Calculated properties

Hf2Si in I4/mcm, interstitial Si by r²SCAN (remark: not checked against measurements) → saddle-point volume minus initial-state volume for a jump along c -1.4 Å³, harmonic TST attempt frequency (Vineyard) for hops along c 6.1 THz
Ni2Si (nickel silicide) in #62, nickel self-interstitial by r²SCAN (remark: not checked against measurements; the path runs obliquely to this direction) → ΔVm along a -0.4 Å³, Vineyard prefactor for migration along a 6.2 THz